First-principles data

crystal	symmetry	case	theory	result
Mg3Y3CuGe2	No. 189	neutral point defect Cu(Y), supercell size: 27 atoms	hybrid DFT (HSE06)	density of states within about 0.4 eV of the Fermi level 0.235 states/eV per atom
Zr2Si	I4/mcm	-	DFT (PBEsol)	density of states within about 0.4 eV of the Fermi level 0.610 states/eV per atom
ordered Ta0.75Nb0.25W	No. 47	point defect Sc(Ta) (site 1 of 2), dopant: Sc, 8.33%	DFT (PBEsol)	density of states within about 0.4 eV of the Fermi level 0.796 states/eV per atom
Al2AsSb	R-3m	Te substituting for Sb, 1 in 13	r2SCAN+SOC	density of states within about 0.4 eV of the Fermi level 0.323 states/eV per atom
MgCu3O4	No. 221	-	DFT (PBEsol)	density of states within about 0.4 eV of the Fermi level 0.527 states/eV per atom; shear modulus (Hill average) 64.05 GPa; Young's modulus (Hill average) 173.1 GPa; highest zone-centre vibration of the computed cell 497.6 cm⁻¹; Poisson's ratio (Hill average) 0.352; longitudinal speed of sound in a polycrystal 6.649 km/s
InSbTe3	No. 8	-	r2SCAN+D3(BJ)-ATM	density of states within about 0.4 eV of the Fermi level 0.145 states/eV per atom
Au5In2	No. 15	-	DFT (PBEsol)	density of states within about 0.4 eV of the Fermi level 0.284 states/eV per atom
AlB2-type TiB2	P6/mmm	Pb substituting for Ti, 12.5% Pb	hybrid DFT (HSE06)	density of states within about 0.4 eV of the Fermi level 0.164 states/eV per atom